According to r2SCAN+rVV10, a perovskite (CaTiO3)_8 cell with 1 O missing and Al occupying 2 of the Ti positions (stress-free P1 cell, most stable ordering found, pseudocubic frame with a ≤ b ≤ c) (remark: this method missed its lab check; the cell is polar, so this may be a frozen ferroelectric's response) has a soft-mode frequency (E ∥ a) of 221 cm⁻¹, a soft-mode frequency (E ∥ b) of 139 cm⁻¹, a soft phonon frequency for polarization along c of 50 cm⁻¹, a soft-mode fraction of the ionic dielectric constant along a of 0.09, a b-axis soft-mode contribution normalized to the b-axis ionic dielectric constant of 0.16 and a fractional soft-mode contribution to ε_ion along c of 0.56. At the DFT (LDA) level, a rock-salt MgO supercell with 4 of its 16 Mg atoms replaced by Be ((111)-oriented film, +2% biaxial epitaxial strain, one SQS supercell, P1 symmetry, a_pc ≤ b_pc ≤ c_pc) (remark: the same calculation in r2SCAN+rVV10 missed its lab check; for one orientation of the dopants; r2SCAN+rVV10 missed a lab check of how strain shifts anatase's soft mode) shows a soft-mode frequency (E ∥ a) of 382 cm⁻¹, a soft-mode frequency (E ∥ b) of 384 cm⁻¹, a soft phonon frequency for polarization along c of 433 cm⁻¹, a soft-mode fraction of the ionic dielectric constant along a of 0.13, a b-axis soft-mode contribution normalized to the b-axis ionic dielectric constant of 0.08 and a fractional soft-mode contribution to ε_ion along c of 0.11. According to DFT-PBEsol, Al/F co-substituted rutile TiO2 (1 Ti-site Al and 1 O-site F per 8 f.u.) (epitaxial (001) film at a biaxial strain of +2%, most stable of the arrangements tested, Cm phase, in the ideal rutile frame with a ≤ b) (remark: the same calculation in r2SCAN+rVV10 missed its lab check; the cell is polar, so this may be a frozen ferroelectric's response; r2SCAN+rVV10 missed a lab check of how strain shifts anatase's soft mode; undoped rutile TiO2 comes out much too soft) has a soft-mode frequency (E ∥ a) of 78 cm⁻¹, a soft-mode frequency (E ∥ b) of 78 cm⁻¹, a soft phonon frequency for polarization along c of 76 cm⁻¹, a soft-mode fraction of the ionic dielectric constant along a of 0.34, a b-axis soft-mode contribution normalized to the b-axis ionic dielectric constant of 0.34 and a fractional soft-mode contribution to ε_ion along c of 0.44. At the DFT (LDA) level, LaLuO3 perovskite (orthorhombic Pnma, fully relaxed, pseudocubic setting with a ≤ b ≤ c) (remark: the same calculation in r2SCAN+rVV10 missed its lab check) shows a soft-mode frequency (E ∥ a) of 90 cm⁻¹, a soft-mode frequency (E ∥ b) of 132 cm⁻¹, a soft phonon frequency for polarization along c of 132 cm⁻¹, a soft-mode fraction of the ionic dielectric constant along a of 0.39, a b-axis soft-mode contribution normalized to the b-axis ionic dielectric constant of 0.21 and a fractional soft-mode contribution to ε_ion along c of 0.21. At the DFT (LDA) level, rock-salt MgO with 2 Be for Mg in 16 formula units (one quasi-random cell, stress-free, space group Cm, pseudocubic axes a ≤ b ≤ c) (remark: the same calculation in r2SCAN+rVV10 missed its lab check) shows a soft-mode frequency (E ∥ a) of 449 cm⁻¹, a soft-mode frequency (E ∥ b) of 449 cm⁻¹, a soft phonon frequency for polarization along c of 403 cm⁻¹, a soft-mode fraction of the ionic dielectric constant along a of 0.10, a b-axis soft-mode contribution normalized to the b-axis ionic dielectric constant of 0.10 and a fractional soft-mode contribution to ε_ion along c of 0.18. At the r2SCAN+rVV10 level, a superlattice of alternating rutile TiO2 and ZrO2 layers in the (101) orientation (1 cation layers alternating with 1, unstressed Pc phase, parent rutile axes) (remark: this method missed its lab check; the cell is polar, so this may be a frozen ferroelectric's response; undoped rutile TiO2 comes out much too soft) shows a soft-mode frequency (E ∥ a) of 99 cm⁻¹, a soft-mode frequency (E ∥ b) of 153 cm⁻¹, a soft phonon frequency for polarization along c of 239 cm⁻¹, a soft-mode fraction of the ionic dielectric constant along a of 0.16, a b-axis soft-mode contribution normalized to the b-axis ionic dielectric constant of 0.14 and a fractional soft-mode contribution to ε_ion along c of 0.49. At the r2SCAN+rVV10 level, CaZrO3 perovskite ((001) film at +3% biaxial strain, space group Cc, pseudocubic axes a ≤ b) (remark: this method missed its lab check; r2SCAN+rVV10 missed a lab check of how strain shifts anatase's soft mode) shows a soft-mode frequency (E ∥ a) of 193 cm⁻¹, a soft-mode frequency (E ∥ b) of 193 cm⁻¹, a soft phonon frequency for polarization along c of 252 cm⁻¹, a soft-mode fraction of the ionic dielectric constant along a of 0.13, a b-axis soft-mode contribution normalized to the b-axis ionic dielectric constant of 0.12 and a fractional soft-mode contribution to ε_ion along c of 0.30. According to DFT-PBEsol, perovskite SrTiO3 with 1 La for Sr and 1 Al for Ti in 4 formula units (lowest arrangement found, (001) film at 0% biaxial strain, space group P1, pseudocubic axes a ≤ b) (remark: the same calculation in r2SCAN+rVV10 missed its lab check; for one orientation of the dopants; the cell is polar, so this may be a frozen ferroelectric's response; r2SCAN+rVV10 missed a lab check of how strain shifts anatase's soft mode; omits the quantum motion that keeps real SrTiO3 non-polar) has a soft-mode frequency (E ∥ a) of 86 cm⁻¹, a soft-mode frequency (E ∥ b) of 97 cm⁻¹, a soft phonon frequency for polarization along c of 144 cm⁻¹, a soft-mode fraction of the ionic dielectric constant along a of 0.36, a b-axis soft-mode contribution normalized to the b-axis ionic dielectric constant of 0.62 and a fractional soft-mode contribution to ε_ion along c of 0.22. According to r2SCAN+rVV10, CaTiO3 perovskite ((001)-oriented film under -1% biaxial strain, space group Pm, pseudocubic axes with a ≤ b) (remark: this method missed its lab check; functionals disagree on whether it's polar; the cell is polar, so this may be a frozen ferroelectric's response; r2SCAN+rVV10 missed a lab check of how strain shifts anatase's soft mode) has a soft-mode frequency (E ∥ a) of 136 cm⁻¹, a soft-mode frequency (E ∥ b) of 136 cm⁻¹, a soft phonon frequency for polarization along c of 88 cm⁻¹, a soft-mode fraction of the ionic dielectric constant along a of 0.40, a b-axis soft-mode contribution normalized to the b-axis ionic dielectric constant of 0.73 and a fractional soft-mode contribution to ε_ion along c of 0.94. At the DFT (LDA) level, Zn-doped rutile TiO2 with 1 Zn replacing Ti and 1 O vacancy per 12 formula units (lowest-energy config. found, stress = 0, SG Pm, ideal rutile axes a ≤ b) (remark: the same calculation in r2SCAN+rVV10 missed its lab check; the cell is polar, so this may be a frozen ferroelectric's response; undoped rutile TiO2 comes out much too soft) shows a soft-mode frequency (E ∥ a) of 76 cm⁻¹, a soft-mode frequency (E ∥ b) of 76 cm⁻¹, a soft phonon frequency for polarization along c of 36 cm⁻¹, a soft-mode fraction of the ionic dielectric constant along a of 0.21, a b-axis soft-mode contribution normalized to the b-axis ionic dielectric constant of 0.21 and a fractional soft-mode contribution to ε_ion along c of 0.32. At the r2SCAN+rVV10 level, perovskite (SrTiO3)_4 containing 1 substitutional Ba at Sr positions ((001) film clamped to the lattice of SrMoO3, space group Pmm2, pseudocubic axes a ≤ b) (remark: this method missed its lab check; for one orientation of the dopants; the cell is polar, so this may be a frozen ferroelectric's response; r2SCAN+rVV10 missed a lab check of how strain shifts anatase's soft mode; omits the quantum motion that keeps real SrTiO3 non-polar) shows a soft-mode frequency (E ∥ a) of 119 cm⁻¹, a soft-mode frequency (E ∥ b) of 119 cm⁻¹, a soft phonon frequency for polarization along c of 97 cm⁻¹, a soft-mode fraction of the ionic dielectric constant along a of 0.19, a b-axis soft-mode contribution normalized to the b-axis ionic dielectric constant of 0.19 and a fractional soft-mode contribution to ε_ion along c of 0.67. According to DFT-PBEsol, rutile TiO2 with 1 Be_Ti and 2 H_i per 16-f.u. cell (lowest-energy configuration in the search, zero-stress geometry, symmetry P1, a ≤ b along the parent rutile axes) (remark: the same calculation in r2SCAN+rVV10 missed its lab check; the rutile cell is partly reconstructed; the rutile cell can't hold a distortion that may lower it; the cell is polar, so this may be a frozen ferroelectric's response; undoped rutile TiO2 comes out much too soft) has a soft-mode frequency (E ∥ a) of 79 cm⁻¹, a soft-mode frequency (E ∥ b) of 86 cm⁻¹, a soft phonon frequency for polarization along c of 63 cm⁻¹, a soft-mode fraction of the ionic dielectric constant along a of 0.14, a b-axis soft-mode contribution normalized to the b-axis ionic dielectric constant of 0.12 and a fractional soft-mode contribution to ε_ion along c of 0.48. According to DFT (LDA), the rutile phase of TiO2 ((110) film, 0% biaxial strain, space group P42/mnm, ideal rutile axes with a ≤ b) (remark: the same calculation in r2SCAN+rVV10 missed its lab check; r2SCAN+rVV10 missed a lab check of how strain shifts anatase's soft mode; undoped rutile TiO2 comes out much too soft) has a soft-mode frequency (E ∥ a) of 129 cm⁻¹, a soft-mode frequency (E ∥ b) of 129 cm⁻¹, a soft phonon frequency for polarization along c of 123 cm⁻¹, a soft-mode fraction of the ionic dielectric constant along a of 0.49, a b-axis soft-mode contribution normalized to the b-axis ionic dielectric constant of 0.49 and a fractional soft-mode contribution to ε_ion along c of 1. At the DFT-PBEsol level, Ruddlesden-Popper Sr3Ti2O7 with 2 K for Sr and 2 Ta for Ti in 2 formula units (lowest arrangement found, stress-free, space group C2, the ideal Ruddlesden-Popper cell's axes a ≤ b) (remark: the same calculation in r2SCAN+rVV10 missed its lab check; the cell is polar, so this may be a frozen ferroelectric's response) shows a soft-mode frequency (E ∥ a) of 29 cm⁻¹, a soft-mode frequency (E ∥ b) of 29 cm⁻¹, a soft phonon frequency for polarization along c of 152 cm⁻¹, a soft-mode fraction of the ionic dielectric constant along a of 0.25, a b-axis soft-mode contribution normalized to the b-axis ionic dielectric constant of 0.21 and a fractional soft-mode contribution to ε_ion along c of 0.16. At the DFT-PBEsol level, SrHfO3 perovskite ((001) layer biaxially strained by -2%, P21/m space group, pseudocubic a axis no longer than b) (remark: the same calculation in r2SCAN+rVV10 missed its lab check; r2SCAN+rVV10 missed a lab check of how strain shifts anatase's soft mode) shows a soft-mode frequency (E ∥ a) of 133 cm⁻¹, a soft-mode frequency (E ∥ b) of 135 cm⁻¹, a soft phonon frequency for polarization along c of 171 cm⁻¹, a soft-mode fraction of the ionic dielectric constant along a of 0.20, a b-axis soft-mode contribution normalized to the b-axis ionic dielectric constant of 0.18 and a fractional soft-mode contribution to ε_ion along c of 0.34. At the r2SCAN+rVV10 level, CaHfO3 perovskite ((001) layer biaxially strained by +1%, P21/m space group, pseudocubic a axis no longer than b) (remark: this method missed its lab check; r2SCAN+rVV10 missed a lab check of how strain shifts anatase's soft mode) shows a soft-mode frequency (E ∥ a) of 114 cm⁻¹, a soft-mode frequency (E ∥ b) of 85 cm⁻¹, a soft phonon frequency for polarization along c of 185 cm⁻¹, a soft-mode fraction of the ionic dielectric constant along a of 0.10, a b-axis soft-mode contribution normalized to the b-axis ionic dielectric constant of 0.10 and a fractional soft-mode contribution to ε_ion along c of 0.17.